Simulation summary

Q: What does r²SCAN+SOC give for the (100) surface of LaSnSe (lanthanum tin selenide) in #129 (film 12.5 angstroms in thickness)?
A: The density of electronic states g(E) within roughly 0.2 eV on either side of the Fermi level is 0.533 states/eV per atom.

Q: What does HSE03 give for TmAuSn in F-43m?
A: The density of electronic states g(E) within roughly 0.2 eV on either side of the Fermi level is 2.861 states/eV per atom, the spin polarisation in the vicinity of the Fermi level is -93.31 % and the maximum spin magnetic moment on a single atom is 1.714 μB.

Q: What does vdW-DF2 give for the (11-20) surface of Ru-Ni-Cu compound Ru2NiCu5 in #156 (film 6.4 angstroms in thickness)?
A: The density of electronic states g(E) within roughly 0.2 eV on either side of the Fermi level is 0.868 states/eV per atom.

Task: estimate the r2SCAN meta-GGA result for a (110) slab of Zr-Ag compound ZrAg4 (around 14 Å thick, {210} surface in the parent cubic setting, substitutional Zn on the outermost Ag sites).
Answer: density of electronic states g(E) within roughly 0.2 eV on either side of the Fermi level 0.306 states/eV per atom

Task: estimate the HSE06 hybrid DFT result for the (10-10) surface of Mg-Y-Ir-Au compound Mg3Y3Ir2Au in #189 (film 6.4 angstroms in thickness).
Answer: density of electronic states g(E) within roughly 0.2 eV on either side of the Fermi level 0.478 states/eV per atom

Task: estimate the EV93 result for the (101) surface of Nb-Pt-Al compound NbPt3Al2 in #123 (film 10.9 angstroms in thickness).
Answer: density of electronic states g(E) within roughly 0.2 eV on either side of the Fermi level 0.454 states/eV per atom

Task: estimate the DFT (PBEsol) result for SrMg2Ag in Cmcm.
Answer: density of electronic states g(E) within roughly 0.2 eV on either side of the Fermi level 0.573 states/eV per atom, VRH shear modulus G 19.14 GPa, Hill-averaged Young's modulus 48.56 GPa, Poisson's ratio νH in the Hill approximation 0.269, longitudinal sound velocity vl (polycrystalline) 3.949 km s⁻¹ and transverse acoustic velocity vT in polycrystalline form 2.221 km s⁻¹

Task: estimate the mBEEF result for CaRhSi (calcium rhodium silicide) in #129.
Answer: density of electronic states g(E) within roughly 0.2 eV on either side of the Fermi level 0.431 states/eV per atom